Simulation summary

Within r2SCAN meta-GGA, Ba2 Ni1 Pd1 Sb2 in P-6m2, No. 187 is found to have a magnetic moment of 0.08 μB per atom.

Within vdW-DF-cx, Cr1 F6 Nb1 in P4/mmm, No. 123 is found to have a magnetic moment of 0.50 μB per atom.